Computed values

1. (1 0 0)-oriented orthorhombic Ti$_3$Ta surface in Imm2, 8.4 Å film: hybrid DFT (HSE06) (remark: doubtful: it includes the strain energy of another functional's geometry) surface energy 2.16 J/m^2
2. tetragonal NiAu$_4$ in I4/m: DFT (PBEsol) formation energy from the elements 0.07 eV per atom
3. tetragonal YScIn$_2$N$_4$ in P4mm: DFT-LDA hole effective mass m$_h$* harmonically averaged over directions 0.719 mₑ
4. triclinic Zn$_2$GeSi$_2$O$_8$ in P$\bar{1}$, neutral vacancy on the Si sublattice (V$_{\mathrm{Si}}$), 26-atom cell, from the pure elements: DFT (PBEsol) (remark: doubtful: it relaxed to a cell whose proportions differ from the given one's by over 8%) formation enthalpy 12.21 eV
5. tetragonal Hf$_5$Ru$_4$Zn in P4/mmm: MACE-MPA-0 (machine-learned potential) atomic volume 17.3 Å³ per atom
6. NbTe4 in C2/c, Lu substituting for Nb, 1 in 6: DFT (r2SCAN) substitution energy E$_{sub}$ -1.81 eV
7. Ti2Sn in P63/mmc: optB88-vdW D(E) averaged from about 0.4 eV below to about 0.4 eV above E$_F$ 0.939 states/eV per atom
8. monoclinic LiAgBi$_2$Se$_4$ in P2/m: DFT (r2SCAN) a 7.055 Å, cell parameter along the b axis 4.148 Å, lattice parameter c 7.174 Å
9. tetragonal Na$_2$ZnSnS$_4$ in I$\bar{4}$2m: DFT (r2SCAN) atomic volume 24.7 Å³ per atom
10. (10$\bar{1}$0)-oriented hexagonal YSc$_2$Al$_6$ surface in P6/mmm, 20.1 Å film: SG4 WF 4.28 eV
11. (11$\bar{2}$0)-oriented hexagonal Sc$_4$InSnC$_2$ surface in P$\bar{6}$m2, 5.0 Å film: hybrid DFT (HSE06) computed energy band gap 0.00 eV
12. monoclinic ZrAg$_4$ in C2/m: DFT (r2SCAN) a 5.139 Å, cell parameter along the b axis 14.70 Å, lattice parameter c 2.913 Å, crystallographic density D$_x$ 9.570 g/cm³, mean nearest-neighbour distance 2.886 Å, mean separation ⟨d⟩ between zirconium and its 12 closest neighbors 2.969 Å